crystal & case & functional & remark & C_Q (e²qQ/h) of ⁶⁷Zn [MHz] \\
\hline
amorphous InGaZnO₄ & Zn atom (bonded to 4 O at 1.92 to 2.00 Å), melt-quench model no. 1, without defects & LAK on r2SCAN geometries & such values missed their lab check; a learned potential made the glass & 30.5 \\